Computed values

Crystal; Case; Theory; Remark; Favoured charge state with the Fermi energy at the 4H-SiC VBM [e]; q(EF = EC), 4H-SiC [e]
O vacancy with added 2 F near the interface of SiO2 on the polar faces of 4H-SiC; 0.7 Å into the amorphous SiO2 from interface 2, the C face, (000-1), of 4H-SiC against SiO2; TASK; "one site in one model; shallow levels aren't counted; its depth differs with its charge"; 0.00; -2
C_i near the Al2O3/4H-SiC(0001) interface; 3.1 Å into the amorphous Al2O3 from interface 1, the Si face, (0001), of 4H-SiC against Al2O3, bonded to 1 Al + 2 O at charge +2, bonded to 4 Al at charge -4; TASK; "one site in one model; shallow levels aren't counted; includes a wider rearrangement of the stack; the defect moves or rebonds away from this site; its depth differs with its charge"; 2; -4